r²SCAN+rVV10 run on Sn2S3Se (Cm) finished: total energy with respect to the Cm configuration with 38% unlike-atom pairs = 3.864 meV per atom